First-principles data

| Crystal | Space group | System | Theory | Electron affinity [eV] |
|---|---|---|---|---|
| LaMn4O(BO3)3 | Cm | (010) surface, ending in O over B, from the bulk band edges | r2SCAN+U | 3.80 |